DFT results

Formula; Space group; Method; Result
C5H12N2O; C2/c, #15; r²SCAN+rVV10; "electron effective mass m_e* at 14° to [101] 0.67 mₑ; effective electron mass in the b direction 1.1 mₑ; electron effective mass m_e* at 17° to [10−1] 2.1 mₑ"
Sr3Te2Se; Immm, #71; r²SCAN+rVV10; "nearest-neighbour Sr–Se distance 3.16 Å; nearest-neighbour Sr–Te distance 3.28 Å"
Ag3IrF8; C2, #5; r2SCAN; "mean Bader effective charge Q_B of Ag 0.94 e; mean Bader effective charge Q_B of Ir 2.22 e; mean Bader effective charge Q_B of F -0.63 e"
NiBSe3; C2/m, #12; r²SCAN+rVV10; "CB effective mass m_n* within the layers 0.38 mₑ; m*_DOS (electrons) 1.6 mₑ; effective density of states in the conduction band at 300 K 4.9e+19 cm^-3; energy offset of the second conduction band from the first 0.40 eV; effective mass of holes 0.59 mₑ; hole mass m_h along the layers 0.41 mₑ"
ThNiPH; P4/nmm, #129; r2SCAN; "abs(C_Q) for Ni 9.01 MHz; highest Ni NQR frequency 4.51 MHz; EFG V_zz (P) 2.29 ×10²¹ V/m²; asymmetry parameter of the electric field gradient at P 0.00; EFG V_zz (H) -0.02 ×10²¹ V/m²"
Mn2PdAu3; Cmmm; r2SCAN; calculated energy gap 0.00 eV
Ti4SnGeN2; P-6m2, #187; r2SCAN; "number of electrons in occupied 3d states per Ti atom 2.8; DOS-weighted average of E − E_F over occupied Ti 3d states -2.79 eV; number of electrons in occupied 5s states per Sn atom 1.4; DOS-weighted average of E − E_F over occupied Sn 5s states -8.16 eV; number of electrons in occupied 5p states per Sn atom 2.9; DOS-weighted average of E − E_F over occupied Sn 5p states -4.13 eV"
Ti5Ge2As2; Cmce, #64; r2SCAN; "number of electrons in occupied 3d states per Ti atom 3.0; DOS-weighted average of E − E_F over occupied Ti 3d states -2.01 eV; number of electrons in occupied 4s states per Ge atom 1.4; DOS-weighted average of E − E_F over occupied Ge 4s states -9.56 eV; number of electrons in occupied 4p states per Ge atom 3.1; DOS-weighted average of E − E_F over occupied Ge 4p states -3.54 eV"
Hf3Zr5N2; Ibam; r2SCAN; "L* 77; CIELAB a* 3; b* (CIELAB color) 4; C* value in CIELAB color space 5"
Sc4PdZn2Al; R-3m, #166; r2SCAN; "11 component of the elastic stiffness tensor in Voigt notation 161 GPa; 12 component of the elastic stiffness tensor in Voigt notation 63.1 GPa; 13 component of the elastic stiffness tensor in Voigt notation 43.9 GPa; 33 component of the elastic stiffness tensor in Voigt notation 186 GPa; 44 component of the elastic stiffness tensor in Voigt notation 43.2 GPa; 14 component of the elastic stiffness tensor in Voigt notation -20.3 GPa"
La3As2O7Cl; P42/mnm, #136; HSE06; "calculated direct gap E_g^dir 4.34 eV; calculated SOC-corrected band gap 4.34 eV"
Y2MgPt4Al3; P-4m2, #115; r2SCAN; "reflectivity (450 nm) 34 %; reflectivity (550 nm) 57 %; reflectivity (633 nm) 62 %; reflectivity (650 nm) 63 %"
ThAgPO; P4/nmm, #129; r2SCAN; "modulus of elasticity in shear 65.9 GPa; elastic modulus (E) 168 GPa; Poisson's ratio ν 0.28; crystal density 9.20 g cm⁻³; bulk modulus 123 GPa; elastic anisotropy index Aᵁ 0.27"
KBiGeTe3; P3m1, #156; r²SCAN+rVV10; "m*_DOS (electrons) 0.68 mₑ; effective density of states in the conduction band at 300 K 1.4e+19 cm^-3; energy offset of the second conduction band from the first 0.19 eV; effective mass of holes 1.1 mₑ; hole DOS effective mass 5.8 mₑ; N_v at 300 K 3.5e+20 cm^-3"
LiCo5Al6; Cmmm; r2SCAN; "nearest-neighbour Co–Al distance 2.44 Å; nearest-neighbour Li–Al distance 2.49 Å"
YFeCo2; R-3m, #166; r2SCAN; "avg. Bader vol. (Y) 14.6 Å³; avg. Bader vol. (Fe) 14.1 Å³; avg. Bader vol. (Co) 15.5 Å³"